DFT results

When H_i in a-In-Y-O (In:Y = 5:1) (q = -1, H–In = 1.82 and 1.90 Å, nearest O at 2.23 Å from H) is calculated with r2SCAN (remark: a learned potential made the glass; this method's wavenumbers just missed their lab check), the frequency of the highest harmonic H mode is 1546 cm^-1 and the QTAIM charge of H is -0.43 e.